1. TiTaCr$_{4}$ (F$\bar{4}$3m, #216), (110) in-plane biaxial strain of -2%: GGA-PBEsol lowest zone-centre optic mode frequency (negative when imaginary) 175.4 cm⁻¹
2. Sn$_{2}$PtSe$_{6}$ (P$\bar{3}$m1, #164): r²SCAN+rVV10 a 3.788 Å, cell length c 17.84 Å, volumetric mass density 6.790 g/cc, average nearest-neighbor distance 2.645 Å